Computed values

DFT (PBE) gives the (001) surface of B33 ZrNi (space group Cmcm) (8.1 Å film) an average nearest-neighbour interatomic distance of 2.574 angstrom, a slab thickness between the outermost nuclei of 5.948 angstrom and a shortest interatomic contact of 2.564 angstrom. DFT (r2SCAN) predicts that Se at the P position in Ga$_2$NP (space group #156) (1 in 9) has a unit-cell parameter a of 3.533 angstrom, a cell parameter along the c axis of 5.862 angstrom, an average distance from the dopant site to its 4 nearest neighbors of 2.425 angstrom and a relative change in volume per atom of 1.509 %. DFT (PBE) gives a neutral Si-on-Ni antisite in HfCoNiSi2 (space group I-4m2) (25-atom cell) a mean radial displacement of the defect's first coordination shell (positive outward) of 0.108 angstrom and a largest displacement magnitude among host-lattice atoms of 0.115 angstrom. DFT (PBE) gives Ga$_2$InAlO$_6$ (space group #164) (remark: doubtful: the cell and its end members may not have kept one structure) an alloy formation enthalpy from the P63/mmc parent compounds InGaO$_3$ and AlGaO$_3$ of 33.89 meV/atom. DFT (r2SCAN) predicts that Zn at the Tl position in TlCa$_2$Li (space group #225) (1 in 8) has a DOS near E$_F$ (about ±0.4 eV) of 0.503 states/eV per atom. WC gives the (11-20) surface of Ca2N (space group R-3m) (5.3 Å film) a DOS near E$_F$ (about ±0.2 eV) of 0.613 states/eV per atom. DFT (r2SCAN) gives a neutral Sr monovacancy in CuSrP (space group #194) (24-atom cell) a DOS near E$_F$ (about ±0.4 eV) of 0.207 states/eV per atom. DFT (PBE) gives the (11-20) Al$_2$NbTi$_3$C$_2$ surface (space group #156) (4.6 Å film) an E$_{surf}$ of 2.46 J m-2. DFT (PBEsol) predicts that a (11-20) film of GaAlN2 (about 8 Å thick) has an ionization energy of 5.76 eV. PET-OMat-S (machine-learned potential) gives Mg substituting for Zn (site 1 of 3) in Cd2Zn3O5 (space group R3m) (1 in 9) an energy of substitution of -2.38 eV. DFT (LDA) gives neutral H in an interstitial position in TaSbO$_5$ (space group #6) (28-atom cell) a theoretical largest E$_g$ near the Fermi energy of 0.812 eV and a theoretical gap between the highest occupied and lowest unoccupied levels of 0.812 eV. PET-OMat-S (machine-learned potential) predicts that Co$_6$Rh$_4$PtIr (space group #1) has an E$_{form}$ of 0.02 eV per atom. DFT (r2SCAN) gives the (100) surface of InAl4P3As2 (space group Imm2) (6.0 Å film) an ionization energy of 5.52 eV. DFT (r2SCAN) predicts that the (11-20) Al$_2$GaIn$_2$P$_5$ surface (space group #160) (4.0 Å film) has an E$_{surf}$ of 0.66 J m-2. DFT (PBE) predicts that a neutral Mg-on-W antisite defect in WMgSrBaO$_6$ (space group #216) (40-atom cell, from the pure elements) (remark: doubtful) has an E$_f$ of 8.66 eV. PET-OMAD-S (machine-learned potential) predicts that a neutral W monovacancy in ReWO$_6$ (space group #123) (32-atom cell, from the pure elements) has an E$_f$ of 14.90 eV. PET-OMat-S (machine-learned potential) gives Nb at the Zr position in TiZrPb$_2$O$_6$ (space group #99) (1 in 4) an energy of substitution of 2.04 eV. DFT (LDA) gives a neutral Ta monovacancy in MoTaS$_3$Se (space group #156) (24-atom cell) a DOS near E$_F$ (about ±0.4 eV) of 0.206 states/eV per atom. Experiment gives SiO2 (phase not stated) an electron affinity of 0.9 eV. DFT (PBE) predicts that the (100) rutile-type SiO$_2$ surface (6.3 Å film) has a conduction band minimum below the vacuum level of 4.17 eV. DFT (PBEsol) gives the (110) NiCs$_2$F$_6$ surface (space group #225) (9.4 Å film) an ionization energy of 7.44 eV. PET-MAD-S 1.6+D3(BJ) (machine-learned potential) predicts that Bi$_2$Sb$_2$STe$_5$ (space group #12) has an E$_{form}$ of -0.24 eV per atom. DFT (LDA) gives a nanosheet of As$_2$Sb$_2$Se$_3$Te$_3$ (space group #8) (2 layers) (remark: doubtful) an ionization energy of 4.59 eV. SevenNet-l3i5 (machine-learned potential) predicts that CdCs$_2$ClF$_3$ (space group #71) (remark: doubtful: the cell and its end members may not have kept one structure) has an alloy formation enthalpy from the I4/mmm parent compounds Cs$_2$CdCl$_4$ and Cs$_2$CdF$_4$ of 74.09 meV/atom. DFT (PBEsol) gives a neutral Ni vacancy in a sheet of NiO2 (under -1.5% of biaxial strain in its plane, 36-atom cell) a distance between the outermost atomic planes of 1.971 angstrom, a mean radial displacement of the defect's first coordination shell (positive outward) of 0.082 angstrom and a largest displacement magnitude among host-lattice atoms of 0.084 angstrom.